Computed values

amorphous InGaZnO4 with a low mass density of 5.53 g cm⁻³, O atom (bonded to 4 Zn; 2.97 Å from the defect) at an O vacancy (charge +2; the missing O was bonded to 1 In, 1 Ga and 2 Zn; nearest metals Ga at 2.4 Å, In at 2.5 Å, Zn at 2.5 Å, Zn at 2.8 Å and Ga at 3.2 Å) / LAK on r2SCAN geometries (remark: such values missed their lab check; a learned potential made the glass) / ¹⁷O quadrupole coupling C_Q (eQV_zz/h) 2.81 MHz